Simulation summary

Task: estimate the HSE06 result for the oxygen vacancy with an added nitrogen atom near the interface of orthorhombic HfO2(100) deposited on amorphous SiO2 (0.7 Å into the orthorhombic HfO2 from interface 1) (remark: one site in one model; a metastable level; the defect moves or rebonds away from this site; includes a wider rearrangement of the stack; a nearby site is lower; a lower state of another sort isn't counted; this method missed its lab check).
Answer: (+4/+3) charge transition level above the VBM of orthorhombic HfO2 1.43 eV